Simulation summary

PBE0-D3(BJ)/SMD//B3LYP-D4 run on the aqueous cleavage of the Si-N bond of Si(NH2)3-NHSi(CH3)3 (a cluster model of SiCN) by HF with H3O⁺, 3 further explicit waters, etchant at 1 mol/L, its parts already together, associative path (remark: this method missed its lab check; probably overstates the barrier, as another protonated group would leave first; ωB97M-V's Si-N barriers are far below those from measured etch rates) finished: Gibbs free energy barrier at 25 °C (largest rise from the reactants or any preceding minimum) = 58.4 kJ/mol, log10 of the reaction rate per bond in 1/s from the Eyring equation at 25 °C with the preassociated etchant complex at 1 M = 2.6
ωB97M-V/SMD//B3LYP-D4 run on the aqueous cleavage of the In-O bond of In(OH)2(H2O)-OGa(OH)2(H2O) (a cluster model of an oxide of In, Ga, Zn or Sn, such as IGZO or ITO) by H3PO4, 3 further explicit waters, etchant at 1 mol/L, a path on which the metal first binds the new group (remark: this method missed its lab check; the metal has fewer neighbors than in many solids, so may react far more easily than its film; the metal may hold too few waters; ωB97M-V's barriers on metals are below measured ones; forms with a further bridge, which can be much lower, were left out) finished: Gibbs free energy barrier at 25 °C (largest rise from the reactants or any preceding minimum) = 48.7 kJ/mol, base-10 logarithm of the per-bond Eyring rate in s⁻¹ at 25 °C and an etchant concentration of 1 mol L⁻¹ = 4.3
ωB97M-V/SMD//B3LYP-D4 run on the aqueous oxidation of the Si-Ge bond of SiH3-GeH3 (a cluster model of SiGe) by H2O2, 3 further explicit waters, etchant at 1 mol/L, multistep oxidation (remark: this method missed its lab check; ωB97M-V's barriers for Ge and SiGe are far above those from measured etch rates) finished: Gibbs free energy barrier at 25 °C (largest rise from the reactants or any preceding minimum) = 137.0 kJ/mol, base-10 logarithm of the per-bond Eyring rate in s⁻¹ at 25 °C and an etchant concentration of 1 mol L⁻¹ = -11.2, log_10 of the second-order transition-state theory rate constant per bond in M⁻¹ s⁻¹ (25 °C, dilute limit) = -11.2
ωB97M-V/SMD//B3LYP-D4 run on Si-N cleavage reaction in the SiN_x wet etch by aqueous H3PO4 (model cluster Si(OH)3-NH2), 1 further explicit water, etchant at 1 mol/L, associative path (remark: this method missed its lab check; ωB97M-V's Si-N barriers are far below those from measured etch rates) finished: Gibbs free energy barrier at 25 °C (largest rise from the reactants or any preceding minimum) = 25.8 kJ/mol, base-10 logarithm of the per-bond Eyring rate in s⁻¹ at 25 °C and an etchant concentration of 1 mol L⁻¹ = 8.3